First-principles data

- 4H-SiC, defect pair of substitutional B on the C site and substitutional As on the Si site, 4H polytype, charge +1, spin 1/2, on the quasi-cubic site of C and the quasi-cubic site of Si, about C1 symmetry, nucleus: Si with 3 C at 1.87 to 1.91 Å and 1 B at 1.98 Å, 1.98 Å from the atom with the most spin: r2SCAN on HSE06 geometries (remark: probably depends on the cell's size; the isotropic part lacks core polarization) isotropic ²⁹Si hyperfine coupling a 2.86 MHz, axial ²⁹Si hyperfine coupling b (A∥ = a + 2b) -9.57 MHz